Computed values

| Compound | Space group | Method | Result |
|---|---|---|---|
| Sc₂Co₃Si₅ | C2/c, monoclinic | r²SCAN | D_calc 4.99 g/cm^3; decomposition energy (negative if stable) -3 meV/atom; crystal binding energy relative to isolated atoms 5.24 eV/atom; N(EF) 0.28 per eV per atom |
| Fe₂Ga₂Te₅ | C2, monoclinic | r²SCAN+rVV10 | D_calc 5.84 g/cm^3; decomposition energy (negative if stable) 16 meV/atom; crystal binding energy relative to isolated atoms 3.40 eV/atom |